{"formula": "VRuP", "sg": "F-43m", "xc": "M08-HX", "calculated smallest direct gap [eV]": 4.345}
{"formula": "rhombohedral SnS2", "sg": "R-3m", "case": "+1.6% (0001) biaxial strain, out-of-plane dimension fixed", "xc": "N12-SX", "calculated smallest direct gap [eV]": 2.525, "measured": "unstrained SnS2 (CdI2 type, P-3m1): smallest direct gap 2.88 eV (single crystal, forbidden direct transitions, optical absorption)"}